First-principles data

At the r2SCAN level, a MnNiP(0001) slab in P-62m (Mn3P-terminated, with Ni3P2 beneath) shows a work function of 4.27 eV.

At the r2SCAN level, a Ni3Pb2S2(01-12) slab in R-3m (NiPb2-terminated, with S beneath) shows a work function of 3.72 eV.

According to r2SCAN, a Cu3Se2(110) slab in P-42_1m (Cu2Se2-terminated, with Cu beneath) has a work function of 5.39 eV.

At the r2SCAN+rVV10 level, the (001) surface of Ag2CuAsSe4 in I-4 (ending in half a plane of Se over AgAs) shows a work function of 5.82 eV.

At the r2SCAN level, a Sr2DyCu2GaO7(411) slab in Ima2 (O-terminated, with O (out of Cu2O5) and Sr beneath) shows a work function of 4.36 eV.

According to r2SCAN, a Nb7Mo(001) slab in P4/mmm (Nb-terminated, with Nb, Nb, Nb and Mo beneath) has a work function of 3.56 eV.

According to r2SCAN, the (110) surface of Ti2CrRh in P4/mmm (ending in Ti2CrRh over Ti2CrRh) has a work function of 4.33 eV.

According to r2SCAN, a SrPd2As2(101) slab in I4/mmm (terminated by a half-occupied layer of Sr, with Pd beneath) has a work function of 2.52 eV.

At the r2SCAN level, the (011) surface of Sc5AsSe4 in Immm (ending in Sc over As) shows a work function of 3.09 eV.

At the r2SCAN level, a Mg5Pd2(10-11) slab in P6_3/mmc (Mg-terminated, with 2 Pd beneath) shows a work function of 3.60 eV.

At the r2SCAN+rVV10 level, a GeAsTe2(101) slab in Pmmm (GeAs-terminated, with 2 Te beneath) shows a work function of 4.52 eV.

According to r2SCAN, a Sr2CaReO6(001) slab in P2_1/c (O-terminated, with O and CaRe beneath) has a work function of 3.29 eV.